First-principles data

r2SCAN with spin–orbit coupling run on ScMn2B6 (space group Immm) finished: Mn orbital moment for magnetization along the c axis = -0.004 μB, mL(Mn) with spins along the a direction = 0.004 μB
r2SCAN+rVV10 run on RaGdAuSe3 (space group Cmcm) finished: Vzz(Au) = -8.45 ×10²¹ V/m², Au quadrupolar asymmetry parameter ηQ = 0.71, magnitude of e²qQ/h at the Au site = 112 MHz, frequency of the uppermost Au NQR line = 60.4 MHz
r2SCAN with spin–orbit coupling run on Ta4Sr5O15 (space group #165), electrons in the conduction band finished: peak relaxation-time-normalized power factor at 300 K with S at least 100 μV K⁻¹ in absolute value = 4.1 ×10¹⁰ W/(m K² s)
r2SCAN with spin–orbit coupling run on SrVO5P (space group #15) finished: MAE per unit volume = 0.048 MJ/m³, E_MAE = 0.029 meV per magnetic atom
r2SCAN run on BaZn2B2O6 (space group #19), temperature: 300 K finished: lattice thermal conductivity κL in the a direction = 1.1 W m⁻¹ K⁻¹, lattice thermal conductivity κl in the b direction = 1.0 W m⁻¹ K⁻¹, κL along c = 1.1 W m⁻¹ K⁻¹
r2SCAN run on AuKAt4O12 (space group #5) finished: Vzz(Au) = 16.4 ×10²¹ V/m², Au quadrupolar asymmetry parameter ηQ = 0.16
r2SCAN with HSE06 band edges run on orthorhombic tritantalum pentanitride, W_Ta, 8f site at (0, 0.13, 0.56), in equilibrium with the host's decomposition products finished: formation energy for EF in the middle of the band gap = 0.09 eV
r2SCAN run on IrInSe3 (space group #148) finished: magnitude of e²qQ/h at the Ir site = 67.0 MHz, frequency of the uppermost Ir NQR line = 33.5 MHz
r2SCAN+rVV10 run on PuPm3Cs3S8 (space group #166) (remark: 4f levels left out) finished: bandgap calculated with spin–orbit coupling (SOC) = 0.82 eV
r2SCAN+rVV10 with HSE06 band edges run on PdCu3 (100)/BiOF (001) interface (remark: this method failed a lab check: a barrier's change between two metals on one substrate) finished: Schottky barrier Φn = 0.84 eV
r2SCAN+rVV10 shifted to the HSE06 gap run on Rb8Br3Cl4 (space group #12) finished: computed absorption onset energy minus bandgap = 0.24 eV, photon energy at which the direct absorption coefficient reaches 10 μm⁻¹ = 0.97 eV, α_direct at λ = 589 nm = 9.0 per μm, photovoltaic efficiency limit of a 0.5 μm film from direct optical transitions = 9.9 %
r2SCAN with spin–orbit coupling run on Ga3CoHf3Ge2 (space group #189) finished: MAE per unit volume = 2.20 MJ/m³